Calculated properties

1. amorphous P14Se86: r²SCAN (remark: a learned potential made the glass) εs 9.19
2. glassy (Zr0.6Si0.4)O2: r²SCAN (remark: a learned potential made the glass) εs 12.3
3. glassy Te-Si-As (37 at.% Si and 6 at.% As, balance Te): r²SCAN (remark: a learned potential made the glass) εs 11.4
4. glassy tantalum titanium niobium oxide (Ta0.5Ti0.42Nb0.08O2.29): r²SCAN (remark: a learned potential made the glass) εs 22.2
5. glassy zinc tungsten aluminum oxide (Zn0.72W0.17Al0.11O1.395): r²SCAN (remark: a learned potential made the glass) εs 14.9
6. glassy titanium lead bismuth oxide (Ti0.5Pb0.35Bi0.15O1.575): r²SCAN (remark: a learned potential made the glass) εs 29.5
7. glassy gallium silicon tungsten zinc oxide (Ga0.3Si0.3W0.2Zn0.2O1.85): r²SCAN (remark: a learned potential made the glass) εs 7.18
8. amorphous B35C30N18Si17 at 3.053 g/cm³: r²SCAN (remark: a learned potential made the glass) εs 13.2